Calculated properties

InGa3Al2As6 (#156), (11-20) biaxial strain, ε = +0.5% by DFT (r2SCAN) => orientationally averaged effective hole mass (harmonic average) 0.212 mₑ, elastic strain energy 0.509 meV atom⁻¹, average in-plane stress (tensile positive) 0.755 GPa
rutile SnO2 (#136), (001) biaxial strain, ε = +1.6% by revTPSS => orientationally averaged effective hole mass (harmonic average) 1.409 mₑ, elastic strain energy 5.246 meV atom⁻¹, average in-plane stress (tensile positive) 4.405 GPa
YScTa2O8 (#3), uniaxially strained by +1.6% along [010] by DFT-PBEsol (remark: doubtful) => orientationally averaged effective hole mass (harmonic average) 3.040 mₑ
YTlSSe (R3m) by DFT (r2SCAN) => orientationally averaged effective hole mass (harmonic average) 0.327 mₑ
Pb7Bi4Se13 (#12) by r2SCAN+rVV10 => orientationally averaged effective hole mass (harmonic average) 0.676 mₑ
Na3V6N11 (#100), (100) in-plane biaxial strain of +3.6%, no out-of-plane cell relaxation by r2SCAN+D3(BJ) => orientationally averaged effective hole mass (harmonic average) 1.872 mₑ
MgAl2O4 (#160), (0001) biaxial strain, ε = -1.5% by LAK => orientationally averaged effective hole mass (harmonic average) 1.670 mₑ, elastic strain energy 6.802 meV atom⁻¹, average in-plane stress (tensile positive) -7.471 GPa
CdTiO2Cl2 (#25) by DFT (LDA) (remark: doubtful) => orientationally averaged effective hole mass (harmonic average) 1.258 mₑ